At the HSE06 ΔSCF on r2SCAN geometries level, an O atom (neighbours Ga at 1.86 Å (which has 4 O), Zn at 2.02 Å (4 O), In at 2.19 Å (5 O), In at 2.26 Å (6 O); 2.57 Å from the defect) at an O vacancy (charge 0; the missing O was bonded to 2 In, 1 Ga and 1 Zn; nearest metals In at 2.1 Å, Zn at 2.2 Å, In at 2.3 Å, Ga at 2.4 Å and Zn at 3.3 Å) in amorphous InGaZnO4 (remark: not checked against measurements; a learned potential made the glass) shows an O 1s chemical shift in binding energy, referenced to the average of all O sites in the defect-free film of 1.04 eV.